Simulation summary

Calculations on a film with its surfaces parallel to the (10-10) planes of BaCu2Al (thickness: approx. 7 Å, indexing: ordered cell, substitution: Au for outermost Cu) with HSE06 hybrid DFT (remark: doubtful) yield a D(E) averaged from about 0.2 eV below to about 0.2 eV above EF of 0.426 states/eV per atom. Calculations on the (110) surface of Ta5Mo4Ni in P4/mmm (4.5 Å film) with DFT (PBEsol) yield a D(E) averaged from about 0.2 eV below to about 0.2 eV above EF of 1.105 states/eV per atom.